cubic diamond (C), substitutional tungsten impurity, charge +1, spin 1/2, about D2d symmetry, nucleus: C with 4 C at 1.53 to 1.56 Å, 2.97 Å from the atom with the most spin, mean of 4 alike by r2SCAN on HSE06 geometries → net spin on the atom (in its Voronoi cell) -0.001 electrons